tetragonal thallium indium ditelluride (I4/mcm, No. 140); HSEsol; magnetization M 0.0 μ_B/atom
Nb5ZnSi2 (I4/mcm); r2SCAN; enthalpy of formation -0.5 eV/atom
TiNbS4 (P2/m, No. 10); r2SCAN; magnetization M 0.0 μ_B/atom
Y2(OH)3F3 (P-6, No. 174); DD-r2SCANH with spin-orbit coupling; calculated bandgap energy 9.3 eV
Rb2MgMnF6 (P4/mmm, No. 123); r2SCAN+U; largest site-resolved magnetic moment 4.22 μ_B; saturation magnetic polarisation J_s 0.00 T; ferromagnetic stabilization energy relative to the lowest competing magnetic order -10.9 meV per magnetic atom
scandium oxide (Sc2O3) (Pbcn, No. 60); PBE; calculated smallest direct band-gap energy E_g,dir 3.67 eV; vs experimental value: Sc2O3 (cubic, Ia-3): band gap 6.0 eV
Lu2YPt2 (Pnma, No. 62); r2SCAN; enthalpy of formation -1.1 eV/atom
HfPd6Tl (P-6m2); r2SCAN; volume 16 Å³/atom
URhPdGaGe (P4/nmm, No. 129); r2SCAN (remark: the magnetic order is undecided); largest site-resolved magnetic moment 2.44 μ_B; saturation magnetic polarisation J_s 0.36 T; absolute spin polarisation at the Fermi level 15 %; ferromagnetic stabilization energy relative to the lowest competing magnetic order 0.0 meV per magnetic atom
AgHgSBr (P212121, No. 19); HSE06; calculated smallest direct band-gap energy E_g,dir 2.36 eV
CsVMoO6 (Imma); r2SCAN; enthalpy of formation -2.3 eV/atom
NdTcB2O8 (P-1, No. 2), non-spin-polarized; r2SCAN+rVV10; volume 14 Å³/atom
CaMg2Sb2 (P-3m1); r2SCAN; magnetization M 0.0 μ_B/atom
W9H11 (R-3m); r2SCAN; modulus of rigidity 159 GPa; modulus of elasticity 401 GPa
tetragonal YNbO4 (I41/a); r2SCAN; mass density 5.50 g cm⁻³; cohesive energy of the solid 7.11 eV/atom; vs experimental value: density 5.7 g/cm³ (fergusonite, tetragonal, natural mineral)
NiFeS4 (P21/c, No. 14); HSE06; volume 15 Å³/atom
Rb2PtC2 (P-3m1, No. 164); r2SCAN+rVV10; ΔE vs. competing phases -34 meV/atom
BeMnPN3 (Cc, No. 9); r2SCAN+rVV10; volume 9 Å³/atom
Cr2GeS4 (Ima2, No. 46); r2SCAN; magnetization M 0.9 μ_B/atom
Ca4LaSb4 (P6322); PBE; mass density 4.65 g cm⁻³; ΔE vs. competing phases 121 meV/atom; cohesive energy of the solid 3.45 eV/atom; DOS at E_F 0.51 per eV per atom
Li4BaMgTe4 (P2/m, No. 10); HSEsol; calculated smallest direct band-gap energy E_g,dir 2.41 eV; mass density 4.31 g cm⁻³
GdPtZn2Ga2 (Cmcm, No. 63); r2SCAN+rVV10; magnetization M 0.0 μ_B/atom
Ho3RhAu2Cd3 (P-62m); r2SCAN; enthalpy of formation -0.7 eV/atom
Hg2ZnWO6 (R-3, No. 148); HSE06; calculated bandgap energy 2.8 eV
SiP2O7 (R-3); r2SCAN; enthalpy of formation -2.5 eV/atom
Cs2HgGePo4 (I-42m, No. 121); r2SCAN+rVV10; mass density 7.13 g cm⁻³; cohesive energy of the solid 2.52 eV/atom
NaNi3AlO5 (P2/m, No. 10); r2SCAN; calculated bandgap energy 1.8 eV
La3BN4 (R-3c, No. 167); r2SCANh; calculated bandgap energy 2.1 eV
CaCo4O5 (I-4, No. 82); r2SCAN+U; mass density 4.62 g cm⁻³; ΔE vs. competing phases 61 meV/atom
Nb2O3I4 (C2, No. 5); HSE06+D3; calculated bandgap energy 1.4 eV
In2PS (Amm2); r2SCAN; volume 28 Å³/atom
Na5(O2)3 (I-4m2); r2SCAN; enthalpy of formation -1.0 eV/atom